| crystal | system | theory | remark | result |
|---|---|---|---|---|
| Si on C's site near the interface of nitrided SiO2 on the polar faces of 4H-SiC | 3.1 Å into the 4H-SiC from interface 2, the C face, (000-1), of 4H-SiC against nitrided SiO2, at a site bonded to 4 Si | TASK | one site in one model; not converged with the cell's size; the same calculation in HSE06 missed its lab check | transition level above valence band of 4H-SiC (+1/0) 0.45 eV |
| low-density a-InGaZnO4 (ρ = 5.53 g/cm³) | O atom (neighbours Ga at 1.84 Å (which has 4 O), Zn at 1.92 Å (4 O), In at 2.07 Å (5 O)), pristine structure from quench run 8, 1 eV line broadening, absolute energy scale set by the measured peak of ZnO | r2SCAN with half a core hole | such values missed their lab check; a learned potential made the glass | onset of the O K-edge absorption (where the cross-section reaches 0.25 Mb) 532.66 eV; centroid of the O K-edge absorption (over 528 to 548 eV) 538.75 eV; peak energy of the O K-edge absorption (1st of 2 peaks) 535.3 eV; peak energy of the O K-edge absorption (2nd of 2 peaks) 537.1 eV |
| cubic SrTiO3 (Pm-3m) doped with Hf on 3.7% of the Ti sites (6.2×10²⁰ cm⁻³) | periodic neutral impurities, r2SCAN lattice of the undoped host, spin-orbit coupling neglected | LAK on r2SCAN geometries | the same calculation in HSE06 missed its lab check; forms that distort the whole host were lower | calculated change in the band gap on doping (between the host-like band edges) 0.036 eV |
| Hf substituting for one Ni atom at a depth of 1.6 Å in Ni/Si-terminated NiSi(010) | off-site relaxation of Hf, indices for a cell with b < a < c | rev-vdW-DF2 | this method missed its lab check on pure metals; metastable, as a structure with a displaced host atom lies lower | substitution energy (Hf taken from solid Hf, Ni returned to ferromagnetic solid Ni) 0.70 eV; segregation energy (from the like site 5.0 Å deep, negative if this site is favored) -1.46 eV |
| Ru50Nb50 in the amorphous state | rapidly cooled from the liquid state | LDA on PBEsol geometries | a learned potential made the glass | density of states at the Fermi level 0.91 states/(eV atom) |
| gaseous CdCl2 | name: cadmium dichloride | PBE0-D3(BJ)//ωB97X-D3(BJ) | not checked against measurements; this method's vertical and adiabatic electronic energies are in an impossible order, so at least one is poor | adiabatic ionization energy 11.09 eV |
| SiO2 on Si0.75Ge0.25(001) strained to Si | Si dangling bond (backed by two Si and one Ge, a centre of the Pb family) with added F near the interface, 0.9 Å into the Si0.75Ge0.25 from interface 1 | DFT-r2SCAN | one site in one model; the site was built around H, so may be tight; a lower structure may be missing; not checked against measurements | passivation reaction energy (negative if exothermic) exchanging atoms with F2 molecules (Fermi level at mid-gap of Si0.75Ge0.25) -4.90 eV; passivation reaction energy (negative if exothermic) from HF, releasing 1/2 H2 (Fermi level at mid-gap of Si0.75Ge0.25) -2.09 eV |
| amorphous gallium-zinc oxide (2:1 Ga:Zn) | O atom (bonded to 1 Ga and 2 Zn; 3.23 Å from the defect) at interstitial H (charge -1; as a hydroxyl; nearest metals Ga at 2.4 Å, Ga at 2.5 Å, Ga at 2.6 Å, Ga at 2.8 Å and Zn at 3.0 Å) | DFT-r2SCAN | such values missed their lab check; a learned potential made the glass; metals trap two of the electrons; includes a lasting rearrangement of the glass; the sign means little, as η is near 1 | quadrupole coupling C_Q of ¹⁷O -4.28 MHz; field-gradient asymmetry η 0.95 |